Simulation summary

PtCuAl [Imma] by MACE-MPA-0 (machine-learned potential) → shear modulus (Hill average) 54.24 GPa, Young's modulus (Hill average) 147.1 GPa, Poisson's ratio (Hill average) 0.356, longitudinal speed of sound in a polycrystal 4.578 km/s, transverse speed of sound in a polycrystal 2.166 km/s, elastic Debye temperature 303.4 K
LaOsAl4 [Pmma], +1.2% biaxial strain in the (010) plane by GGA-PBEsol (remark: doubtful) → energy relative to the unstrained cell 2.764 meV/atom
monoclinic ordered In0.75Al0.25P [No. 8] by GGA-PBEsol → volume 24 Å³/atom
rhombohedral Au6Al [No. 148], at 5 GPa by EAM (force field) → volume 17 Å³/atom